Computed values

Si3≡Si• dangling bond near the Al$_{2}$O$_{3}$/Si(001) interface, 0.9 Å into the Si from interface 1, the upper (001) face of Si against Al2O3, total charge 0, reaction: Si• + H2 → Si-H + H by HSE (remark: one path at one site in one model; the bonds that change differ from those named; the released atom ends up bonded, not free; this method missed its lab check) → IS energy referenced to the separated reactants, neutral dangling bond and gas-phase H$_{2}$ 0.39 eV, TS energy referenced to the separated reactants, neutral dangling bond and gas-phase H$_{2}$ 1.33 eV, final-state energy, E$_{FS}$, with the bare neutral dangling bond and H$_{2}$ in the gas phase as the energy zero -0.12 eV, asymptotic reaction energy (separated reactants to separated products) 1.38 eV
nitrogen dangling bond with two Ga and one Al back-bond neighbors near the interface between Al$_{2}$O$_{3}$ and Al$_{0.25}$Ga$_{0.75}$N(0001), 1.1 Å into the Al0.25Ga0.75N from interface 2, the N face, (000-1), of Al0.25Ga0.75N against Al2O3, total charge 0, reaction: N• + H2 → N-H + H by r2SCAN+rVV10 (remark: one path at one site in one model; the start was held apart, and is no minimum; not checked against measurements) → IS energy referenced to the separated reactants, neutral dangling bond and gas-phase H$_{2}$ 0.67 eV
Si_2O≡Si dangling bond near the interface in Si(001)/SiO$_{2}$/Hf$_{0.5}$Zr$_{0.5}$O$_{2}$, 0.6 Å into the Si from interface 1, the upper (001) face of Si against SiO2, total charge 0, reaction: Si• + H2 → Si-H + H by r²SCAN (remark: one path at one site in one model; the released atom ends up bonded, not free; the same calculation in HSE06 missed its lab check) → IS energy referenced to the separated reactants, neutral dangling bond and gas-phase H$_{2}$ 0.09 eV, TS energy referenced to the separated reactants, neutral dangling bond and gas-phase H$_{2}$ 0.92 eV, final-state energy, E$_{FS}$, with the bare neutral dangling bond and H$_{2}$ in the gas phase as the energy zero 0.22 eV, asymptotic reaction energy (separated reactants to separated products) 1.12 eV
a C dangling bond (backed by three Si) near the interface of nitrided SiO2 on the polar faces of 4H-SiC, 0.9 Å into the 4H-SiC from interface 2, the C face, (000-1), of 4H-SiC against nitrided SiO2, total charge 0, reaction: C• + H2 → C-H + H by HSE (remark: one path at one site in one model; this method missed its lab check) → IS energy referenced to the separated reactants, neutral dangling bond and gas-phase H$_{2}$ 0.69 eV, TS energy referenced to the separated reactants, neutral dangling bond and gas-phase H$_{2}$ 0.82 eV, final-state energy, E$_{FS}$, with the bare neutral dangling bond and H$_{2}$ in the gas phase as the energy zero 0.69 eV, asymptotic reaction energy (separated reactants to separated products) 0.21 eV
Ga3≡N• dangling bond near the SiO$_{2}$/GaN(1$\bar{1}$00) interface, 0.7 Å into the GaN from interface 2, total charge 0, reaction: N• + H2 → N-H + H by r²SCAN (remark: one path at one site in one model; not checked against measurements) → IS energy referenced to the separated reactants, neutral dangling bond and gas-phase H$_{2}$ -0.04 eV, TS energy referenced to the separated reactants, neutral dangling bond and gas-phase H$_{2}$ 0.16 eV, final-state energy, E$_{FS}$, with the bare neutral dangling bond and H$_{2}$ in the gas phase as the energy zero -0.36 eV, asymptotic reaction energy (separated reactants to separated products) -0.27 eV
Si$_{2}$N$_{2}$O on (001) silicon, Si dangling bond (backed by three Si, a centre of the Pb family) near the interface, 0.8 Å into the Si from interface 1, total charge 0, reaction: Si• + H2 → Si-H + H by HSE (remark: one path at one site in one model; the released atom ends up bonded, not free; an end point may not be fully relaxed; this method missed its lab check) → IS energy referenced to the separated reactants, neutral dangling bond and gas-phase H$_{2}$ 0.45 eV, TS energy referenced to the separated reactants, neutral dangling bond and gas-phase H$_{2}$ 1.41 eV, asymptotic reaction energy (separated reactants to separated products) 1.30 eV
SiO$_{2}$/Si(001) interface (model 2), Si dangling bond (backed by three Si, a centre of the Pb family) near the interface, 1.1 Å into the Si from interface 1, total charge 0, reaction: Si• + H2 → Si-H + H by HISS (remark: one path at one site in one model; the released atom ends up bonded, not free; the same calculation in HSE06 missed its lab check) → IS energy referenced to the separated reactants, neutral dangling bond and gas-phase H$_{2}$ 0.16 eV, TS energy referenced to the separated reactants, neutral dangling bond and gas-phase H$_{2}$ 1.24 eV, asymptotic reaction energy (separated reactants to separated products) 1.11 eV
an N dangling bond (backed by two Si) near the interface of Si3N4 on the polar faces of Al0.25Ga0.75N, 2.4 Å into the amorphous Si3N4 from interface 2, the N face, (000-1), of Al0.25Ga0.75N against Si3N4, total charge 0, reaction: N• + H2 → N-H + H by r²SCAN (remark: one path at one site in one model; an end point may not be fully relaxed; not checked against measurements) → IS energy referenced to the separated reactants, neutral dangling bond and gas-phase H$_{2}$ 0.34 eV, TS energy referenced to the separated reactants, neutral dangling bond and gas-phase H$_{2}$ 1.26 eV, asymptotic reaction energy (separated reactants to separated products) 0.57 eV
a Ge dangling bond (backed by three Si) near the interface of SiO2 on relaxed Si0.75Ge0.25(001), 0.5 Å into the Si0.75Ge0.25 from interface 2, total charge 0, reaction: Ge• + H2 → Ge-H + H by RPBE (remark: one path at one site in one model; the released atom ends up bonded, not free; the reactants have a lower arrangement; the same calculation in HSE06 missed its lab check) → IS energy referenced to the separated reactants, neutral dangling bond and gas-phase H$_{2}$ 1.06 eV
a Si dangling bond (backed by three N) near the interface of Si3N4 on the polar faces of GaN, 5.1 Å into the amorphous Si3N4 from interface 2, the N face, (000-1), of GaN against Si3N4, total charge 0, reaction: Si• + H2 → Si-H + H by r²SCAN (remark: one path at one site in one model; not checked against measurements) → IS energy referenced to the separated reactants, neutral dangling bond and gas-phase H$_{2}$ 0.36 eV, TS energy referenced to the separated reactants, neutral dangling bond and gas-phase H$_{2}$ 0.77 eV, final-state energy, E$_{FS}$, with the bare neutral dangling bond and H$_{2}$ in the gas phase as the energy zero 0.65 eV, asymptotic reaction energy (separated reactants to separated products) 0.65 eV
Si_2O≡Si dangling bond near the interface in Si(001)/SiO$_{2}$/HfO$_{2}$, 0.5 Å into the Si from interface 4, the lower (001) face of Si against SiO2, total charge 0, reaction: Si• + H2 → Si-H + H by HSE (remark: one path at one site in one model; the released atom ends up bonded, not free; this method missed its lab check) → IS energy referenced to the separated reactants, neutral dangling bond and gas-phase H$_{2}$ -0.11 eV, TS energy referenced to the separated reactants, neutral dangling bond and gas-phase H$_{2}$ 0.91 eV, asymptotic reaction energy (separated reactants to separated products) 0.89 eV
near-interface N dangling bond with mixed back bonds (two Ga, one Al) for SiO$_{2}$ on polar-oriented Al$_{0.25}$Ga$_{0.75}$N, 0.8 Å into the Al0.25Ga0.75N from interface 2, the N face, (000-1), of Al0.25Ga0.75N against SiO2, total charge 0, reaction: N• + H2 → N-H + H by r2SCAN+rVV10 (remark: one path at one site in one model; the start is hardly a minimum; the reactants have a lower arrangement; not checked against measurements) → IS energy referenced to the separated reactants, neutral dangling bond and gas-phase H$_{2}$ 0.44 eV
unsaturated Si bond on an Si atom bonded to one Ge, one O and one Si near the interface of HfO$_{2}$/SiO$_{2}$ on Si$_{0.5}$Ge$_{0.5}$(001) with the in-plane lattice constant of Si, 0.7 Å into the Si0.5Ge0.5 from interface 1, the upper (001) face of Si0.5Ge0.5 against SiO2, total charge 0, reaction: Si• + H2 → Si-H + H by HSE (remark: one path at one site in one model; the released atom ends up bonded, not free; this method missed its lab check) → IS energy referenced to the separated reactants, neutral dangling bond and gas-phase H$_{2}$ 0.14 eV, TS energy referenced to the separated reactants, neutral dangling bond and gas-phase H$_{2}$ 1.04 eV, final-state energy, E$_{FS}$, with the bare neutral dangling bond and H$_{2}$ in the gas phase as the energy zero 0.32 eV, asymptotic reaction energy (separated reactants to separated products) 1.01 eV
an N dangling bond (backed by three Ga) near the interface of Al2O3 on GaN(0001), 1.0 Å into the GaN from interface 2, the N face, (000-1), of GaN against Al2O3, total charge 0, reaction: N• + H2 → N-H + H by HSE (remark: one path at one site in one model; the start is hardly a minimum; not checked against measurements) → IS energy referenced to the separated reactants, neutral dangling bond and gas-phase H$_{2}$ 0.55 eV